Simulation summary

## interstitial N2 in amorphous Ga-Zn-O (Ga:Zn = 1:5), at a site beside a void where it rests at charge 0 as an N2 molecule, with N bonded to no metal, and N bonded to no metal, Fermi level at the conduction band minimum, against N2 gas
DD-PBE0 results
remark: a learned potential made the glass; not checked against measurements; without dispersion; one site in one model
formation energy in charge state 0: 1.39 eV

## Ru(cyclo[C(CH2CH2)CHCHCHCH])(EtCp) adsorbed on Ru(10-11)
optB88-vdW//rev-vdW-DF2 results
remark: the same calculation in rev-vdW-DF2 missed its lab check; some starts fell apart, so it may be short-lived
formation energy w.r.t. Ru(s) + CH4(g) + H2(g): 10.76 eV

## O vacancy near the interface of amorphous Al2O3 on the (001) surface of bixbyite In2O3, 7.3 Å into the bixbyite In2O3 from interface 1, at a site bonded to 4 In, Fermi level at the VBM of bixbyite In2O3, against O2 molecules
r2SCAN meta-GGA results
remark: one site in one model; not converged with the cell's size; not checked against measurements
defect formation energy in charge state +2: 0.37 eV

## self-adatom on the (311) surface of face-centered cubic rhodium, ideal cut
RPBE results
remark: not checked against measurements
formation energy referenced to the bulk: 0.43 eV

## N on O's site in amorphous InGaZnO4, at an O site originally bonded to Ga at 1.83 Å, In at 2.11 Å, In at 2.18 Å, In at 2.27 Å, Fermi level at the conduction band minimum, against ½N2 and ½O2
HSE06 (relaxed in HSE06) results
remark: a learned potential made the glass; not checked against measurements, and a related check on crystals missed; one site in one model
formation energy in charge state +1: 5.69 eV
formation energy in charge state 0: 5.08 eV
formation energy in charge state -1: 3.82 eV

## O-site N dopant in amorphous InGaZnO (In/Ga/Zn = 2/1/2), at an O site originally bonded to Zn at 1.93 Å, Zn at 1.93 Å, In at 2.16 Å, In at 2.22 Å, Fermi level at the conduction band minimum, against ½N2 and ½O2
HSE06 hybrid DFT results
remark: a learned potential made the glass; not checked against measurements, and a related check on crystals missed; one site in one model
formation energy in charge state +1: 5.86 eV
formation energy in charge state -1: 3.96 eV

## Ta4N3 (I4/mmm), neutral Ta vacancy, an ordered alloy
r2SCAN meta-GGA results
remark: not checked against measurements
E_form vs. elemental bulk Ta: 0.65 eV

## Ti(HCl)(NH)Cl2/TiN(100) with mixed N/Ti termination
RPBE//rev-vdW-DF2 results
remark: the same calculation in rev-vdW-DF2 missed its lab check; some starts fell apart, so it may be short-lived
formation energy referenced to solid Ti and gas-phase HCl, NH3 and H2: -3.72 eV